Computed values

| Crystal | System | Functional | Remark | Bond dissociation energy at 0 K [eV] |
|---|---|---|---|---|
| gas-phase dissociation Cu(NHMe) → Cu + NHMe | - | B2GP-PLYP-D3(BJ)//ωB97X-D3(BJ) | not checked against measurements | 2.18 |
| gas-phase dissociation isoprene → CH3C(CH2)CCH2 + H | parent molecule: 2-methyl-1,3-butadiene | B2GP-PLYP-D3(BJ)//ωB97X-D3(BJ) | not checked against measurements | 4.25 |
| the gas-phase dissociation TMCTS → C4H15O4Si4 (SMILES C[Si]1O[SiH](C)O[SiH](C)O[SiH](C)O1) + H | parent molecule: 2,4,6,8-tetramethylcyclotetrasiloxane | ωB97M-V//ωB97X-D3(BJ) | not checked against measurements | 4.09 |
| BCl₂ + O channel of gas-phase BOCl₂ dissociation | - | CCSD(T)//ωB97X-D3(BJ) | not checked against measurements | 5.74 |
| Si(CF₃)F → SiF + CF₃ (gas phase) | - | PBE0-D3(BJ)//ωB97X-D3(BJ) | not checked against measurements | 2.82 |
| gas-phase dissociation SnEt2 → SnEt + C2H5 | - | r²SCAN-D4//ωB97X-D3(BJ) | not checked against measurements | 1.93 |
| AsH₂ + I channel of gas-phase AsH₂I dissociation | - | r²SCAN-D4//ωB97X-D3(BJ) | not checked against measurements | 2.04 |
| InFCl + H channel of gas-phase InHFCl dissociation | - | B2GP-PLYP-D3(BJ)//ωB97X-D3(BJ) | not checked against measurements | 2.78 |
| gas-phase dissociation Zr(NEtMe) → Zr + NEtMe | - | PBE0-D3(BJ)//ωB97X-D3(BJ) | not checked against measurements; a ground state's spin is unsure; an atom's spin-orbit lowering may be too small | 3.47 |
| the gas-phase dissociation MoO2Cl(OMe) → MoO2(OMe) + Cl | - | r²SCAN-D4//ωB97X-D3(BJ) | not checked against measurements | 4.46 |
| gas-phase dissociation iPrCp → C5H4 (SMILES [C]1C=CC=C1) + iPr | parent molecule: isopropylcyclopentadienyl radical | CCSD(T)//ωB97X-D3(BJ) | not checked against measurements | 4.37 |
| the gas-phase dissociation SeOF3 → SeOF2 + F | - | r²SCAN-D4//ωB97X-D3(BJ) | not checked against measurements | 1.16 |
| gas-phase dissociation Cu(nacnac)(CO) → Cu(CO) + nacnac | nacnac: N,N'-dimethyl-2,4-pentanediiminato | PBE0-D3(BJ)//ωB97X-D3(BJ) | not checked against measurements | 4.31 |
| gas-phase dissociation Se(OEt) → Se + OEt | - | B2GP-PLYP-D3(BJ)//ωB97X-D3(BJ) | not checked against measurements; a structure keeps a stray imaginary mode | 2.38 |
| SiF₃(NH₃) → SiF₃ + NH₃ (gas phase) | - | CCSD(T)//ωB97X-D3(BJ) | not checked against measurements | 0.39 |
| GaClBr + Cl channel of gas-phase GaCl₂Br dissociation | - | CCSD(T)//ωB97X-D3(BJ) | not checked against measurements | 4.12 |